First-principles data

InOBr/InSe bilayer; r2SCAN+rVV10 with HSE06 band edges (remark: this method failed a lab check: barrier for holes); hole barrier from the lower sheet into the upper: 1.48 eV
ZrSeS/MoxW1−xSe2 (x = 0.5) bilayer; r2SCAN+rVV10 with HSE06 band edges (remark: this method failed a lab check: barrier for holes); hole barrier from the lower sheet into the upper: 0.754 eV
SrFI/MoSSe bilayer; r2SCAN+rVV10 with HSE06 band edges (remark: this method failed a lab check: barrier for holes); hole barrier from the lower sheet into the upper: 1.64 eV
In2Se3-oct on BiBrTe; r2SCAN+rVV10 with HSE06 band edges (remark: this method failed a lab check: barrier for holes); hole barrier from the lower sheet into the upper: 0.820 eV
InOBr/In2Se3-down bilayer; r2SCAN+rVV10 with HSE06 band edges (remark: this method failed a lab check: barrier for holes); hole barrier from the lower sheet into the upper: 2.45 eV
PtSeS/PdS2 bilayer; r2SCAN+rVV10 with HSE06 band edges (remark: this method failed a lab check: barrier for holes); hole barrier from the lower sheet into the upper: 0.381 eV
CdBr2/MoSi2N4 bilayer; r2SCAN+rVV10 with HSE06 band edges (remark: this method failed a lab check: barrier for holes); hole barrier from the lower sheet into the upper: 1.96 eV
CdCl2/Bi2Te2S bilayer; r2SCAN+rVV10 with HSE06 band edges (remark: this method failed a lab check: barrier for holes); hole barrier from the lower sheet into the upper: 3.28 eV
MgBr2/SnS2 bilayer; r2SCAN+rVV10 with HSE06 band edges (remark: this method failed a lab check: barrier for holes); hole barrier from the lower sheet into the upper: 0.680 eV
MoxW1−xS2 (x = 0.5)/PtSSe bilayer; r2SCAN+rVV10 with HSE06 band edges (remark: this method failed a lab check: barrier for holes); hole barrier from the lower sheet into the upper: 0.0111 eV
Mo0.25W0.75Se2 on HfSSe; r2SCAN+rVV10 with HSE06 band edges (remark: this method failed a lab check: barrier for holes); hole barrier from the lower sheet into the upper: -0.809 eV
MoTeSe on PdSe2; r2SCAN+rVV10 with HSE06 band edges (remark: this method failed a lab check: barrier for holes); hole barrier from the lower sheet into the upper: -0.178 eV